We ran r²SCAN+rVV10//rev-vdW-DF2 on CH3CH(CH3)NCHCHNC(CH)CH3(a) → CH3C(CH)NCHCHNC(CH3)CH3(a) + H(a) on NiAl(110)-Al/Ni (remark: not checked against measurements) and found that its energy of reaction with all species adsorbed separately is 0.35 eV.
We ran LDA on perovskite SrHfO3 with 2 Y for Sr and 1 Sr vacancy in 8 formula units (lowest arrangement found, stress-free, space group Pm, pseudocubic axes a ≤ b ≤ c, single domain at 0 K and fixed strain) (remark: the same calculation in r2SCAN+rVV10 missed its lab check) and found that its average static dielectric constant is 23.5, its ε_s along a is 26.0, its static permittivity in the b direction is 22.8 and its static relative permittivity along the c axis is 21.6.
We ran transition-state theory on HSE06-D3(BJ)//r²SCAN+rVV10 on the reaction BCl3(g) + H* → BCl2* + HCl(g) (exchange with a surface group; the two bonds swap partners) at a surface Ge atom on Ge(111):H (1.25 nm² supercell) (remark: not checked against measurements) and found that its log10 of the reaction rate per free site in s⁻¹ from the gas at 1 Torr and 300 °C is -7.2, its log10 of the reaction rate per free site in s⁻¹ from the gas at 1 Torr and 400 °C is -5.8, its log10 of the reaction rate per free site in s⁻¹ from the gas at 1 Torr and 500 °C is -4.7, its log10 of the rate constant in s⁻¹ from the adsorbed state at 300 °C is 0.9, its log10 of the rate constant in s⁻¹ from the adsorbed state at 400 °C is 2.7 and its log10 of the rate constant in s⁻¹ from the adsorbed state at 500 °C is 4.0.
We ran ωB97M-V//PBE0-D3(BJ) on the gas-phase reaction Al(hmds)3 → Al(hmds)2 + hmds (hmds: bis(trimethylsilyl)amido) (remark: not checked against measurements) and found that its bond strength as the dissociation enthalpy at T = 298 K is 492.5 kJ mol⁻¹, its Gibbs free energy change of the reaction at 298 K and 1 bar is 407 kJ mol⁻¹, its Gibbs free energy change of the reaction at 500 K and 1 bar is 349 kJ mol⁻¹ and its Gibbs free energy change of the reaction at 700 K and 1 bar is 292 kJ mol⁻¹.
We ran r²SCAN on HSE06 geometries on an oxygen-site vacancy complexed with a lanthanum-site vacancy in A-type lanthanum sesquioxide (charge -2, spin 1/2, on the O site with 4 La at a mean 2.39 Å, about Cs symmetry, nucleus: O with 6 La at 2.65 to 2.88 Å, 5.11 Å from the atom with the most spin) and found that its ¹⁷O quadrupole coupling constant is 0.77 MHz and its Voronoi spin population of the atom is 0.031 electrons.
When a Ga atom (bonded to 5 O; 3.68 Å from the defect) at an O vacancy (charge 0; the missing O was bonded to 1 Ga and 3 Zn; nearest metals Ga at 1.5 Å, Zn at 1.5 Å, Zn at 2.6 Å, Zn at 2.7 Å and Ga at 3.6 Å) in amorphous InGaZnO4 is calculated with r²SCAN (remark: such values missed their lab check; a learned potential made the glass), the nuclear quadrupole coupling constant C_Q of ⁷¹Ga is 6.7 MHz and the EFG asymmetry parameter η is 0.41.
When a Ga atom (bonded to 4 O; 2.96 Å from the defect) at interstitial H (charge -1; as a hydroxyl; nearest metals In at 2.5 Å, In at 2.7 Å, Zn at 2.7 Å, In at 2.8 Å and Ga at 3.0 Å) in amorphous 2:1:1 indium-gallium-zinc oxide is calculated with HSE06 on r²SCAN geometries (remark: such values missed their lab check; a learned potential made the glass; metals trap two of the electrons, and in HSE06 such forms are almost never as stable as charge +1; includes a lasting rearrangement of the glass), the nuclear quadrupole coupling constant C_Q of ⁷¹Ga is -13.1 MHz.
When an O atom (bonded to 4 In; 3.11 Å from the defect) at interstitial H (charge +1; as a hydroxyl; nearest metals Zn at 2.4 Å, In at 2.6 Å, Ga at 2.6 Å, In at 2.8 Å and In at 3.1 Å) in amorphous 5:1:3 indium-gallium-zinc oxide is calculated with r²SCAN (remark: such values missed their lab check; a learned potential made the glass), the NQCC C_Q for ¹⁷O is -2.85 MHz and the EFG asymmetry parameter η is 0.25.
We ran rev-vdW-DF2 on one Sb atom filling a single Co vacancy 0.9 Å beneath the Co/Si-terminated (100) facet of CoSi (Sb shifts off the site during geometry optimization) and found that its Sb height above the topmost atoms of the clean surface is 1.31 Å, its Sb displacement from the ideal lattice site is 2.18 Å, its minimum Sb–Si interatomic distance is 2.61 Å, its minimum Sb–Co interatomic distance is 2.73 Å, its q_Bader(Sb) is 0.12 e and its maximum host-atom displacement Δr_max is 0.22 Å.
When SiH4(ads) → SiH3(ads) + H(ads) on the Mo(321) surface is calculated with harmonic transition-state theory on optB88-vdW//rev-vdW-DF2 (remark: the same calculation in rev-vdW-DF2 missed its lab check on barriers; the path may rise further; it probably has a faster way to split; only an estimate, as no saddle converged; a reactant or product has no intact minimum), the log10 k_b (s⁻¹ per site, unit coverages) at 300 °C is 3.4.
We ran TASK on r²SCAN geometries on Bi-doped 3C-SiC (F-43m) with 3.12% of the C sites substituted (1.5×10²¹ cm⁻³) (periodic neutral impurities, r2SCAN lattice of the undoped host, spin-orbit coupling neglected) (remark: not checked against measurements; the valence band edge is ill-defined) and found that its computed mean energy of the second-lowest impurity band in the gap (above the valence band edge) is 0.44 eV, its computed bottom of the second-lowest impurity band in the gap (above the valence band edge) is 0.26 eV, its computed top of the second-lowest impurity band in the gap (above the valence band edge) is 0.65 eV, its filling of the second-lowest impurity band in the gap is 100 %, its share on Bi of the second-lowest impurity band in the gap is 28 % and its share on Bi's neighbors of the second-lowest impurity band in the gap is 13 %.
We ran HSE06 on r²SCAN+rVV10 geometries on a free-standing (101) slab of polar orthorhombic (Pca21) Hf0.5Zr0.5O2 with 8 cation layers (polarization along c, alternating Hf/Zr cation planes, biaxially strained by +1.5%, bare surfaces) (remark: this method missed its lab check; it may have no barrier to the lower form; only metastable; the k-mesh can miss a band edge) and found that its E_vac − E_VBM(bulk) at the positive polar surface is 6.34 eV and its ionization energy from the bulk VBM at the negative polar surface is 8.08 eV.
We ran GGA-PBEsol on Al3Ni2Y (P6/mmm, #191) (geometry optimized at the r²SCAN level) and found that its Sharvin conductance per unit area through the (0001) plane is 0.463 ×10¹⁵ S/m², its Sharvin conductance per unit area through the (10-10) plane is 0.391 ×10¹⁵ S/m², its Sharvin conductance per unit area through the (11-20) plane is 0.389 ×10¹⁵ S/m² and its Sharvin conductance per unit area through the (10-11) plane is 0.472 ×10¹⁵ S/m².
When a potassium interstitial in α-quartz silicon(IV) oxide (total spin moment of 1 μB in the 0 charge state and 0 μB in the -1 charge state, with a metastable structure in the 0 charge state) is calculated with HISS (remark: one charge is never the lowest (negative U); such values missed their lab check), the photon energy of vertical emission on electron capture at charge 0, if radiative is 0.62 eV, the vertical optical ionization energy, electron to the conduction band, initial charge state -1 is 5.43 eV, the vertical optical emission energy, defect to valence band, charge -1 before capture is 3.54 eV and the vertical photoionisation energy for hole release from charge state 0 is 8.35 eV.
We ran r²SCAN-D4//ωB97X-D3(BJ) on gaseous AlF3(thf) (name: trifluoro(tetrahydrofuran)aluminium) (remark: not checked against measurements) and found that its vertical ionisation energy (VIE) is 11.07 eV, its adiabatic ionisation energy (cation relaxes to weakly associated fragments) is 10.31 eV, its adiabatic EA (anion rearranges during geometry optimization) is 1.37 eV and its E(neutral) − E(anion) at the rearranged anion geometry is 4.08 eV.
We ran rev-vdW-DF2 on CNH on the Si/Ti-terminated C54 TiSi2(131) surface (a < b < c setting) and found that its shortest adsorbate-to-substrate C–Si bond distance is 1.89 Å, its shortest adsorbate-to-substrate C–Ti bond distance is 2.30 Å, its shortest adsorbate-to-substrate N–Ti bond distance is 2.12 Å, its intra-adsorbate C–N bond length is 1.43 Å and its intra-adsorbate N–H bond length is 1.03 Å.
We ran DD-RSH-CAM on an oxygen interstitial in zinc-blende indium monoantimonide (remark: a further charge may be stable; a lower state may be missing; this method missed its lab check) and found that its sole stable charge state is 0.00 e.
When a tungsten interstitial in cubic cadmium monosulfide (F-43m, #216) is calculated with r²SCAN, the QTAIM charge of the W atom with the defect in the +4 charge state is 1.50 e, the QTAIM charge of the W atom with the defect in the +2 charge state is 1.14 e and the QTAIM charge of the W atom with the defect in the +1 charge state is 0.96 e.
We ran PBEsol on HSE06 geometries on an arsenic-site vacancy in zinc-blende gallium monoarsenide (charge +2, spin 1/2, about C3v symmetry, nucleus: Ga with 4 As at 2.45 to 2.48 Å, 3.82 Å from the atom with the most spin, mean of 3 alike) (remark: this charge is never the stable one; the isotropic part lacks core polarization) and found that its gallium-69 contact hyperfine constant is 15.3 MHz and its axial hyperfine coupling constant b of ⁶⁹Ga (with A∥ = a + 2b) is 1.58 MHz.
We ran r²SCAN-D4//ωB97X-D3(BJ) on the gas-phase dissociative electron attachment e⁻ + LiBr → Li + Br⁻ (remark: not checked against measurements) and found that its minimum energy thermochemically required for the reaction at 0 K is 0.85 eV.
We ran r²SCAN+rVV10 on the etch reaction InF3(s) + HNMe2(g) → InF2(NMe2)(g) + HF(g) of bulk InF3 (R-3c) and found that its overall ΔE per removed atom is 4.05 eV.
When interstitial As in zinc-blende InP (F-43m) is calculated with HSE (remark: the guest may have taken a host atom's site), the d_min(As–P), q = +1 is 2.50 Å and the d_min(As–In), q = 0 is 2.55 Å.
When vacancy-mediated titanium self-diffusion in dititanium nitride (P42/mnm, #136) (host-atom diffusion) is calculated with HSE06 on r²SCAN geometries (remark: not checked against measurements; a hybrid on so coarse a k-mesh is unreliable in a metal; activation energies built on it missed their lab check), the 3D migration barrier is 2.47 eV.
When the gas-phase ion-pair formation e⁻ + Ni(EtCp)F → Ni(EtCp)⁺ + F⁻ + e⁻ is calculated with r²SCAN-D4//ωB97X-D3(BJ) (remark: not checked against measurements; a ground state's spin is unsure), the minimum energy thermochemically required for the reaction at 0 K is 8.64 eV.
When a Ga atom (bonded to 4 O; 1.85 Å from the defect) at an O vacancy (charge +2; the missing O was bonded to 1 In and 2 Ga; nearest metals Ga at 1.8 Å, In at 2.3 Å, Ga at 2.7 Å, Ga at 2.8 Å and In at 3.2 Å) in amorphous indium-gallium oxide (1:1 In:Ga) is calculated with LAK on r²SCAN geometries (remark: such values missed their lab check; a learned potential made the glass; includes a lasting rearrangement of the glass), the nuclear quadrupole coupling constant C_Q of ⁷¹Ga is 32.6 MHz.
We ran ωB97M-V/SMD//B3LYP-D4 on WO3 etching in water (cluster WO2(OH)-OWO2OH, W-O bond broken by 2 HF) (3 additional explicit water molecules, 1 M preassociated etchant, incoming ligand binds to the metal first) (remark: this method missed its lab check; includes the metal's uptake of water; the metal may hold too few waters; forms with a further bridge, which can be much lower, were left out) and found that its Gibbs free energy of association of the separated reactants into the reactant complex at 25 °C is 16.8 kJ mol⁻¹, its G_rel of the 1st intermediate (intact bond, new metal-bound group other than H2O, T = 25 °C, referenced to separated reactants) is -44.7 kJ mol⁻¹, its Gibbs free energy of TS2 (3 H transfers) relative to the separated reactants at 25 °C is -0.4 kJ mol⁻¹, its ΔG(separated reactants → Int2) at 25 °C, with the bond still intact and a new ligand other than water on the metal is -17.7 kJ mol⁻¹ and its G(product complex) − G(separated reactants) at 25 °C is -8.8 kJ mol⁻¹.
We ran ωB97M-V//ωB97X-D3(BJ) on gaseous TaCl2 (name: tantalum dichloride) (remark: a ground state's spin is unsure) and found that its Ta 5d contribution to the orbital from which the electron is removed in vertical ionisation is 97 % and its r_rms (ionized orbital, vertical ionization) is 1.3 Å.
When layered hexagonal (held flat) GaN with Ca on 12.5% of the cation sites and Hf on 12.5% of the cation sites (stress-free, one quasi-random Ga36Ca6Hf6N48 cell) is calculated with r²SCAN (remark: not checked against measurements), the a-axis lattice constant is 3.447 Å and the cell parameter c is 4.714 Å.
When interstitial H in amorphous In-Ga-Zn oxide (In:Ga:Zn = 1:1:2) (162-atom sample no. 7, Fermi level at the conduction band minimum, against ½H2) is calculated with DD-PBE0 (remark: a learned potential made the glass; the activation energy is too high, to judge by measurements; corrected for the glass's own relaxation), the ΔE_f(min) + ΔE_m(long-range) for charge state +1 is 0.76 eV.
We ran B2GP-PLYP-D3(BJ)//ωB97X-D3(BJ) on the gas-phase dissociative ionization e⁻ + Ru(PhEt)(C4H6) → Ru(C4H6) + PhEt⁺ + 2 e⁻ (PhEt: ethylbenzene, ligand: butadiene) (remark: not checked against measurements) and found that its minimum energy thermochemically required for the reaction at 0 K is 12.23 eV.
When the mean line of the regular Al atoms inside the amorphous Al2O3 in a stack of orthorhombic HfO2(100)/amorphous Al2O3 stack is calculated with PBEsol on HSE06 geometries (remark: one small model of the interface; the frozen core made Al's shifts 12% off in test molecules), the site-to-site standard deviation of the initial-state Al 2p binding energy shift is 0.29 eV.
We ran ωB97X-D3(BJ) on the gas-phase protolysis CuCl + (CH3)3CNH2 → Cu((CH3)3CNH) + HCl and found that its r(Cu–Cl) of the reacting bond in the first reactant is 2.08 Å, its Mayer's bond order for the reacting copper-chlorine bond in the first-listed reactant is 0.94, its q_Hirshfeld(Cu) in the first reactant is 0.42 e, its H–N bond length (reacting bond, second reactant) is 1.02 Å and its H–N Mayer bond order in the second reactant (reacting bond) is 0.99.